Formula, Symmetry, System, Method, Result
C2HgN2, I-42d, +1.5% shear strain between [110] and [001], HSE06+D3, mean electron mass 1.35 electron masses
trigonal Ti₃MoGe₂, P3̄m1, -, DFT-r2SCAN, volume 15 Å³ per atom
orthorhombic ordered HgSn₀.₅Si₀.₅P₂, Fmm2, -, PET-MAD-S 1.6+D3(BJ) (machine-learned potential), energy relative to the I-4 order 32.70 meV/atom
trigonal Co₂Ga₃, P3̄m1, uniaxially strained by +1% along [0001], DFT-PBEsol, "density of states within about 0.2 eV of the Fermi level 0.839 states/eV per atom; energy relative to the unstrained cell 1.143 meV/atom; uniaxial stress, positive in tension 2.787 GPa"